According to rev-vdW-DF2, AlH₃ adsorbed on Al-terminated Al₃Ta(110) precovered with 17.9 Ta per nm² (1.4 nm² cell) (remark: an adsorbed state may be short-lived) has a closest Al(ads)–Ta(surf) contact of 2.68 angstrom, a closest H(ads)–Ta(surf) contact of 1.96 angstrom and a d_max(Al-H) within the adsorbate of 1.81 angstrom.